| compound | system | functional | C-H distance in the transition state (breaking bond) [Å] | magnitude of the transition state's imaginary frequency (rigid slab) [cm-1] | net Bader charge on the adsorbate in the transition state [e] | zero-point correction to the forward barrier [eV] |
|---|---|---|---|---|---|---|
| reaction Rh(C2H4)2(acac)* → Rh(CH3C(O)CHC(CH2)O)(C2H4)2* + H* on Rh(211) precovered with 11.2 H per nm² | 1.78 nm² cell, acac: acetylacetonate | rev-vdW-DF2 | 1.46 | 870 | -0.15 | -0.13 |
| reaction Ru(PhEt)(chd)* → Ru(cyclo[CH2CHCHCHCHCH])(PhEt)* + H* on Ru(10-15) precovered with 1.2 PhEt per nm² | 1.69 nm² cell, PhEt: ethylbenzene, chd: 1,3-cyclohexadiene | rev-vdW-DF2 | 1.56 | 908 | -0.91 | -0.16 |